r2SCAN on HSE06 geometries predicts that the S(Si)–V(Si) center in diamond cubic silicon (charge -1, spin 1/2, about Cs symmetry, nucleus: S with 3 Si at 2.31 Å, part of the defect, 3.76 Å from the atom with the most spin) (remark: sensitive to the k-mesh; rough, as it's sensitive to the k-mesh; the isotropic part lacks core polarization) has an isotropic ³³S hyperfine coupling a of -7.47 MHz and an axial ³³S hyperfine coupling b (A∥ = a + 2b) of 0.33 MHz.
DD-PBE0 on HSE06 geometries predicts that the point defect S(O) in monoclinic hafnium dioxide (charge +1, spin 1/2, on the O site with 3 Hf at a mean 2.08 Å, about C1 symmetry, nucleus: S with 2 O at 2.35 to 2.58 Å and 4 Hf at 2.43 to 2.89 Å, part of the defect and with the most spin) (remark: this charge is never the stable one; the isotropic part lacks core polarization) has an isotropic ³³S hyperfine coupling a of 24.4 MHz and an axial ³³S hyperfine coupling b (A∥ = a + 2b) of 58.7 MHz.
PBEsol on HSE06 geometries gives S on O's site in bixbyite In2O3 (Ia-3) (charge +1, spin 1/2, about C1 symmetry, nucleus: S with 4 In at 2.36 to 2.81 Å and 1 O at 2.38 Å, part of the defect and with the most spin) (remark: this charge is never the stable one; the isotropic part lacks core polarization) an isotropic ³³S hyperfine coupling a of 58.4 MHz and an axial ³³S hyperfine coupling b (A∥ = a + 2b) of 40.1 MHz.